DFT results

[HSE06] Ti4STe7 (space group P3m1), on the lattice of Mo4STe7: theoretical band gap = 0.00 eV